DFT (r2SCAN) run on trigonal La₅YO₉ (lanthanum yttrium oxide) [No. 157] finished: hole mass (harmonic mean over directions) = 2.482 m_e
r2SCAN+D3(BJ) run on orthorhombic ordered Zr₀.₅Hf₀.₅N [No. 51] finished: volume = 11.7 Å³/atom
PET-OMat-S (machine-learned potential) run on cubic Mn₂FeSn intermetallic [No. 216] (remark: without LO-TO splitting) finished: highest zone-center phonon frequency = 251 cm-1
DFT (r2SCAN) run on tetragonal YAu₄Ag₂ intermetallic [No. 139] finished: calculated band gap = 0.00 eV
MS2 run on monoclinic HfZrTiS₆ (hafnium zirconium titanium sulfide) [No. 8] (remark: doubtful: it includes the strain energy of another functional's geometry) finished: energy of mixing from HfZr2S6 and HfTi2S6 in the C2/m structure = 8.010 meV/atom
WC run on monoclinic Sr₂SiF₈ [No. 12] (remark: doubtful) finished: hole mass (harmonic mean over directions) = 2.604 m_e
r2SCAN+D3(BJ) run on orthorhombic Al₃GaPSb₃ [No. 38] finished: volume = 26.6 Å³/atom
revTPSS run on hexagonal Mg₃PdAl₃Ge₂ (magnesium palladium aluminum germanide) [No. 189] finished: volume = 17.3 Å³/atom
DFT-PBEsol run on orthorhombic SnGe₈Pb₃ [No. 25], external pressure of 1 GPa finished: longest distance from Ge to its first shell of neighbours = 2.691 Å, change in volume = -1.917 %
BEEF-vdW run on WPt8 [I4/mmm] (remark: without LO-TO splitting) finished: highest zone-center phonon frequency = 171 cm-1
PBEsol0 run on orthorhombic NH₄At [No. 44], ε_biax = -1% in the (001) plane finished: calculated smallest direct gap = 4.461 eV
hybrid DFT (HSE06) run on monoclinic KAlTe₂ (potassium aluminum telluride) [No. 5] finished: calculated band gap = 2.96 eV
rVV10 run on orthorhombic CdSn₃O₄ (cadmium tin oxide) [No. 38] finished: volume = 18.3 Å³/atom
PET-OMAD-S (machine-learned potential) run on cubic Ba₃AsCl₃ [No. 221] finished: longitudinal speed of sound in a polycrystal = 3.603 km/s, transverse speed of sound in a polycrystal = 1.994 km/s, elastic Debye temperature = 198.1 K
DFT (r2SCAN) run on tetragonal Zn₂SnGeN₄ [No. 82], under uniaxial strain of -0.5% in the [001] direction (remark: without LO-TO splitting) finished: highest zone-center phonon frequency = 721 cm-1
DFT (LDA) run on tetragonal CaCu₂P₂ (calcium copper phosphide) [No. 139] finished: density of states within about 0.2 eV of the Fermi level = 0.330 states/eV per atom
SevenNet-0 (machine-learned potential) run on SrVF6 [R-3m], on the lattice of BaVF6 finished: lowest optical phonon at the zone centre (negative if imaginary) = -74.97 cm⁻¹
DFT (r2SCAN) run on rhombohedral Cs₂InBiI₆ (cesium indium bismuth iodide) [No. 148] finished: mean electron effective mass = 0.16 m_e
DFT (r2SCAN) run on orthorhombic BaCu₄As₂ (barium copper arsenide) [No. 65], ε_biax = -1.2% in the (100) plane finished: density of states within about 0.2 eV of the Fermi level = 0.383 states/eV per atom, mean in-plane stress, positive in tension = -1.811 GPa
PET-OMAD-S (machine-learned potential) run on trigonal SrGaSb (strontium gallium antimonide) [No. 156] finished: bulk modulus = 38 GPa
DFT (r2SCAN) run on monoclinic CsTlIn₂I₄ (cesium thallium indium iodide) [No. 10], under uniaxial strain of -1% in the [010] direction finished: calculated smallest direct gap = 2.415 eV
GFN1-xTB (tight binding) run on trigonal ordered Sn₀.₅Ge₀.₅ [No. 164] finished: volume = 28.5 Å³/atom
DFT (r2SCAN) run on hexagonal TiRhGa intermetallic [No. 194] finished: calculated band gap = 0.00 eV
PET-OMat-S (machine-learned potential) run on tetragonal MgHfBi intermetallic [No. 129] finished: lowest optical phonon at the zone centre (negative if imaginary) = 50.95 cm⁻¹